DFT results

hafnium digermanide (HfGe2) (No. 63), (100) slab, slab thickness = 9.5 Å by PBEsol → computed band gap 0.00 eV; vs measured: bulk HfGe2 (Cmcm): band gap 0 eV (a metal, no gap)
LaY4Al2 (No. 166), (10-11) slab, slab thickness = 13.5 Å by r2SCAN → density of states within about 0.2 eV of the Fermi level 1.280 states/eV per atom